According to r2SCAN, Pb on Al's site in wurtzite AlN (P63mc) (charge -1) has a distance from Pb to N (the 3 nearest N) of 2.28 Å, a stretching force constant between Pb and N (the 3 nearest N) of 8.0 eV/Å², a distance from Pb to N (the 4th nearest N) of 2.55 Å and a stretching force constant between Pb and N (the 4th nearest N) of 3.0 eV/Å².